First-principles data

According to BEEF-vdW, Cs2TiBr4I2 (Immm) has a heat of formation of -1.62 eV per atom. According to PBEsol, Be2CuInTe4 (I-42m, tetragonal) has a heat of formation of -0.25 eV per atom. At the PBEsol level, Mn14FeAl (Amm2) (remark: doubtful) shows a heat of formation of -0.02 eV per atom. According to HSE06, TlSbF6 (R-3m, rhombohedral) (initial space group R-3m) has a heat of formation of -2.36 eV per atom. At the r²SCAN level, PbSnO3 (I4/mcm, tetragonal) shows a heat of formation of -1.61 eV per atom. According to MACE-MPA-0 (machine-learned potential), Mg2SnGeP4 (I-4, tetragonal) has a heat of formation of -0.33 eV per atom. According to r²SCAN+rVV10, GeBi2Se4 (I-4m2, tetragonal) has a heat of formation of -0.25 eV per atom. At the r²SCAN level, Mo2Cr3C2 (C2/m) shows a heat of formation of 0.02 eV per atom. At the SevenNet-0 (machine-learned potential) level, Bi2SnGeSb2Te8 (Pm, monoclinic) (remark: doubtful: it includes the strain energy of another functional's geometry) shows a heat of formation of -0.22 eV per atom. According to HSE06, La2InTe (R-3m) (remark: doubtful: it includes the strain energy of another functional's geometry) has a heat of formation of -1.16 eV per atom. According to r²SCAN+D3(BJ)+SOC, Sc4AsSe3 (I4/mmm, tetragonal) has a heat of formation of -1.85 eV per atom. According to LDA, Nb5Ir4Pd (P4/mmm) (remark: doubtful: it includes the strain energy of another functional's geometry) has a heat of formation of -0.50 eV per atom.